Simulation summary

## ZnMgSr$_2$P$_2$F$_2$ in P2$_1$/m, m/n superlattice, m = 2, n = 2
DFT-PBEsol results
median energy of the optical transitions: 4.491 eV

## germanium disulphide in I-42d
DFT-r2SCAN results
bulk modulus: 24 GPa
lab value: GeS2 (amorphous): bulk modulus = 13.5 GPa

## NiCoSi$_2$ in P2$_1$/m, m/n superlattice, m = 4, n = 4
DFT-HSE06 results
density of states within about 0.4 eV of the Fermi level: 0.151 states/eV per atom
spin polarisation near the Fermi level: -16.64 %
largest spin moment on one atom: 0.812 μB

## FeRuN4 in P2/m, 1 + 1 superlattice
PET-OMat-S (machine-learned potential) results
volume: 8.4 Å³/atom

## GaInZrTa in P4mm
WC results
calculated band gap: 0.00 eV

## Pd$_3$Co in I4/mmm
DFT-r2SCAN results
density: 11.06 g/cm³
mean distance to the nearest neighbour: 2.704 Å
lattice constant a: 3.823 Å
lattice constant c: 7.771 Å
mean distance from Pd to its 12 nearest neighbours: 2.718 Å

## Ca2Ir2In in Immm
DFT-r2SCAN results
formation energy: -0.56 eV/atom

## In$_4$Sr$_3$BaAs$_2$P$_2$ in Cm, m/n superlattice, m = 2, n = 2
DFT-r2SCAN results
remark: doubtful
density of states within about 0.4 eV of the Fermi level: 0.255 states/eV per atom